Zn2Al2Au2Sc3 [#8]
functional: r2SCAN
mean Zn–neighbor distance (3 nearest neighbors): 2.570 Å
mean Al–neighbor distance (3 nearest neighbors): 2.555 Å

Sc3Au2Al3Zn [Cm]
functional: r2SCAN
mean Zn–neighbor distance (3 nearest neighbors): 2.584 Å
mean Al–neighbor distance (3 nearest neighbors): 2.599 Å

InZn3Ba6Ge4 [#5]
functional: r2SCAN
mean Zn–neighbor distance (3 nearest neighbors): 2.599 Å
mean In–neighbor distance (3 nearest neighbors): 2.720 Å